First-principles data

Formula  System  Functional  Remark  Result
GdScO<sub>3</sub> perovskite  Pnma (No. 62), relaxed to zero stress  r2SCAN+rVV10  not checked against measurements  effective coordination number of Sc 6; largest displacement of Sc from its ideal site 0.00 Å; largest displacement of O from its ideal site 0.73 Å
perovskite SmScO3  stress-free, space group Pnma  r2SCAN+rVV10  not checked against measurements  effective coordination number of Sc 6; largest displacement of Sc from its ideal site 0.00 Å; largest displacement of O from its ideal site 0.69 Å
polar orthorhombic (Pca21) ZrO2 with Sc on 6.25% of the cation sites and compensating vacancies on 1.56% of the O sites  (111) film at -1% biaxial strain, one quasi-random Zr30Sc2O63 cell  r2SCAN+rVV10  -  effective coordination number of Sc 6.3; mean bond length of Sc 2.133 Å; effective coordination number of Zr 6.7; mean bond length of Zr 2.137 Å; effective coordination number of O 3.4; mean bond length of O 2.135 Å
Pbca-phase Hf<sub>0.5</sub>Zr<sub>0.5</sub>O<sub>2</sub>:Sc (Sc on 6.25% of cation sites) with compensating vacancies on 1.56% and further uncompensated vacancies on 1.56% of O sites  fully relaxed Hf<sub>15</sub>Zr<sub>15</sub>Sc<sub>2</sub>O<sub>62</sub> supercell, one special quasi-random structure  r2SCAN+rVV10  -  effective coordination number of Sc 5.9; mean bond length of Sc 2.129 Å; effective coordination number of Hf 6.7; mean bond length of Hf 2.130 Å; effective coordination number of Zr 6.6; mean bond length of Zr 2.144 Å
polar orthorhombic (Pca21) Hf0.5Zr0.5O2 with Sc on 6.25% of the cation sites and compensating vacancies on 1.56% of the O sites  (001) film at -1% biaxial strain, one quasi-random Hf15Zr15Sc2O63 cell  r2SCAN+rVV10  -  effective coordination number of Sc 6.3; mean bond length of Sc 2.129 Å; effective coordination number of Hf 6.7; mean bond length of Hf 2.122 Å; effective coordination number of Zr 6.7; mean bond length of Zr 2.134 Å
P21/c Hf<sub>0.5</sub>Zr<sub>0.5</sub>O<sub>2</sub> co-doped with 3.12% La and 3.12% Sc on the cation sublattice, charge-compensated by vacancies on 1.56% of O sites  fully relaxed Hf<sub>15</sub>Zr<sub>15</sub>LaScO<sub>63</sub> supercell, one special quasi-random structure  r2SCAN+rVV10  -  effective coordination number of Sc 6.6; mean bond length of Sc 2.157 Å; effective coordination number of O 3.4; mean bond length of O 2.136 Å
Sc+Mo co-substituted ZrO<sub>2</sub> with the tetragonal P42/nmc structure (cation-site fractions: 6.25% Sc, 3.12% Mo)  fully relaxed Zr<sub>29</sub>Sc<sub>2</sub>MoO<sub>64</sub> supercell, one special quasi-random structure  r2SCAN+rVV10  -  effective coordination number of Sc 6.4; mean bond length of Sc 2.163 Å; effective coordination number of Zr 6.7; mean bond length of Zr 2.154 Å; effective coordination number of Mo 4.0; mean bond length of Mo 1.802 Å
h-BN-like bulk AlN (layers kept flat) with 41.7 cat.% Sc filling consecutive basal planes one at a time  supercell of Al<sub>28</sub>Sc<sub>20</sub>N<sub>48</sub>, σ<sub>ij</sub> = 0 for all components  r2SCAN+rVV10  -  effective coordination number of Sc 4.7; mean bond length of Sc 2.089 Å; effective coordination number of Al 4.8; mean bond length of Al 2.009 Å; effective coordination number of N 4.7; mean bond length of N 2.039 Å
polar orthorhombic (space group No. 29) Hf<sub>0.5</sub>Zr<sub>0.5</sub>O<sub>2</sub> co-substituted with Ga (6.25% of cation sites) and Sc (6.25% of cation sites) plus compensating O-site vacancies (3.12% of O sites)  fully relaxed Hf<sub>14</sub>Zr<sub>14</sub>Ga<sub>2</sub>Sc<sub>2</sub>O<sub>62</sub> supercell, one special quasi-random structure  r2SCAN+rVV10  a more distorted form of the stress-free polar phase is lower  effective coordination number of Sc 5.7; mean bond length of Sc 2.096 Å; effective coordination number of O 3.3; mean bond length of O 2.115 Å
Sc-doped monoclinic ZrO<sub>2</sub> (P21/c) with Sc on 18.8% of cation sites and charge-compensating vacancies on 4.69% of O sites  fully relaxed Zr<sub>26</sub>Sc<sub>6</sub>O<sub>61</sub> supercell, one special quasi-random structure  r2SCAN+rVV10  -  effective coordination number of Sc 6.0; mean bond length of Sc 2.121 Å; effective coordination number of Zr 6.5; mean bond length of Zr 2.133 Å; effective coordination number of O 3.4; mean bond length of O 2.131 Å
monoclinic (P21/c) ZrO2 with Sc on 3.12% of the cation sites and Ta on 3.12% of the cation sites  stress-free, one quasi-random Zr30ScTaO64 cell  r2SCAN+rVV10  -  effective coordination number of Sc 6.6; mean bond length of Sc 2.156 Å; effective coordination number of Zr 6.7; mean bond length of Zr 2.141 Å; effective coordination number of Ta 6.6; mean bond length of Ta 2.044 Å
Sc-substituted polar orthorhombic HfO<sub>2</sub> with Sc on 6.25% of cation sites and 1.56% of the O sites vacant to compensate it  (111) film, in-plane biaxial strain 0%, a single quasi-random Hf<sub>30</sub>Sc<sub>2</sub>O<sub>63</sub> configuration  r2SCAN+rVV10  -  effective coordination number of Sc 6.2; mean bond length of Sc 2.136 Å; effective coordination number of Hf 6.7; mean bond length of Hf 2.128 Å; effective coordination number of O 3.4; mean bond length of O 2.128 Å
Sc-substituted polar orthorhombic Hf<sub>0.5</sub>Zr<sub>0.5</sub>O<sub>2</sub> with Sc on 6.25% of cation sites and 1.56% of the O sites vacant to compensate it  fully relaxed Hf<sub>15</sub>Zr<sub>15</sub>Sc<sub>2</sub>O<sub>63</sub> supercell, one special quasi-random structure  r2SCAN+rVV10  -  effective coordination number of Sc 6.2; mean bond length of Sc 2.137 Å; effective coordination number of Hf 6.7; mean bond length of Hf 2.129 Å; effective coordination number of Zr 6.7; mean bond length of Zr 2.141 Å
Sc-substituted polar orthorhombic Hf<sub>0.5</sub>Zr<sub>0.5</sub>O<sub>2</sub> with Sc on 12.5% of cation sites and 3.12% of the O sites vacant to compensate it  (001) film, in-plane biaxial strain 0%, a single quasi-random Hf<sub>14</sub>Zr<sub>14</sub>Sc<sub>4</sub>O<sub>62</sub> configuration  r2SCAN+rVV10  -  effective coordination number of Sc 6.2; mean bond length of Sc 2.136 Å; effective coordination number of Hf 6.6; mean bond length of Hf 2.126 Å; effective coordination number of Zr 6.5; mean bond length of Zr 2.138 Å
polar Pca2₁ phase of ZrO<sub>2</sub> with 6.25 cat.% Sc and 6.25 cat.% V  fully relaxed Zr<sub>28</sub>Sc<sub>2</sub>V<sub>2</sub>O<sub>64</sub> supercell, one special quasi-random structure  r2SCAN+rVV10  -  effective coordination number of Sc 6.3; mean bond length of Sc 2.138 Å; effective coordination number of Zr 6.4; mean bond length of Zr 2.132 Å; effective coordination number of V 4.7; mean bond length of V 1.840 Å
perovskite LaScO3  (001) film at +1% biaxial strain, space group P21/m  r2SCAN+rVV10  not checked against measurements  effective coordination number of Sc 6; largest displacement of Sc from its ideal site 0.00 Å; largest displacement of O from its ideal site 0.58 Å
scandium and niobium co-doped o-HfO<sub>2</sub> (Pbcn), dopant contents 12.5% Sc and 12.5% Nb of cation sites  fully relaxed Hf<sub>24</sub>Sc<sub>4</sub>Nb<sub>4</sub>O<sub>64</sub> supercell, one special quasi-random structure  r2SCAN+rVV10  -  effective coordination number of Sc 5.8; mean bond length of Sc 2.104 Å; effective coordination number of Hf 5.8; mean bond length of Hf 2.077 Å; effective coordination number of Nb 5.6; mean bond length of Nb 1.979 Å
antipolar orthorhombic (Pbca) Hf0.5Zr0.5O2 with Sc on 6.25% of the cation sites and Ta on 6.25% of the cation sites  stress-free, one quasi-random Hf14Zr14Sc2Ta2O64 cell  r2SCAN+rVV10  -  effective coordination number of Sc 6.8; mean bond length of Sc 2.163 Å; effective coordination number of Hf 6.8; mean bond length of Hf 2.133 Å; effective coordination number of Zr 6.8; mean bond length of Zr 2.145 Å